First-principles data

When ordered Mg0.5Zn0.5O (space group R3m, #160) (at 5 GPa) is calculated with PBEsol, the atomic volume is 11.5 Å3/atom.
When PbGe7 (space group Pmm2) is calculated with r²SCAN, the ΔHf is 0.09 eV per atom.
When Nd3PbN (space group Pm-3m) is calculated with PBEsol+U+SOC, the D(E) averaged from about 0.2 eV below to about 0.2 eV above EF is 0.616 states/eV per atom, the max. atomic spin moment ms is 2.894 μ_B and the largest single-atom μ_orb (magnitude) is 2.035 μ_B.
We ran r²SCAN on SnSi2 (space group I41/amd, #141) (-1.5% biaxial strain in the (001) plane) and found that its E_strain is 4.672 meV per atom and its average in-plane stress (σxx + σyy)/2 (tensile > 0) is -2.076 GPa.
When TiHfWC3 (space group Imm2, #44) is calculated with PBEsol+DMFT, the highest long-lived on-site d-electron moment in the paramagnetic (PM) phase is 0.000 μ_B, the highest instantaneous on-site magnetic moment of the d electrons is 1.500 μ_B and the quasiparticle mass renormalisation is 1.026.
When ordered Y3Al0.5Ga0.5N (space group Fm-3m, #225) is calculated with LDA, the D(E) averaged from about 0.2 eV below to about 0.2 eV above EF is 0.366 states/eV per atom.
When ordered Ag2AuTa0.5Nb0.5Se4 (space group P-4m2, #115) is calculated with mTASK (remark: doubtful), the me* is 1.83 m0.
When Sc2PBi (space group P63/mmc) (+1.5% biaxial strain in the (11-20) plane) is calculated with HISS, the calculated band gap is 0.00 eV.
When ordered RbVBr2.5Cl0.5 (space group Amm2, #38) is calculated with PET-OMat-S (machine-learned potential) (remark: not the ground state), the atomic volume is 31.7 Å3/atom.
We ran MACE-MPA-0 (machine-learned potential) on RuCu8 (space group I4/mmm, #139) and found that its Hill shear modulus is 52.37 GPa, its Hill Young's modulus EH is 140.2 GPa, its elastic constant C11 is 233.8 GPa, its elastic constant C12 is 77.51 GPa, its elastic constant C13 is 129.0 GPa and its elastic constant C33 is 166.7 GPa.
When γ-GeTe (space group Pnma) (+2% biaxial strain in the (001) plane) is calculated with r²SCAN+rVV10, the longest Te bond length in the first coordination shell is 3.352 Å and the strain along the (001) plane normal is -0.724 %.
When Al2B3N4As (space group Imm2, #44) is calculated with r²SCAN, the ΔHf is -0.72 eV per atom.
We ran vdW-DF3-opt2 on Y2AsN (space group P4/mmm, #123) (at 10 GPa) (remark: without LO-TO splitting) and found that its highest optical phonon frequency at Γ is 326 1/cm.
When ordered In0.25Al0.75P0.5Sb0.5 (space group R3m, #160) is calculated with PET-OMat-S (machine-learned potential), the bulk modulus is 56 GPa.
When ordered K0.5Na0.5TlI2 (space group P2/m, #10) (-3% uniaxial strain along [100]) is calculated with r²SCAN, the atomic volume is 41.3 Å3/atom.
We ran r²SCAN-L on ordered CuS0.5Te0.5 (space group P-4m2, #115) and found that its D(E) averaged from about 0.2 eV below to about 0.2 eV above EF is 0.644 states/eV per atom and its average electron speed at the Fermi level is 4.518 10⁵ m/s.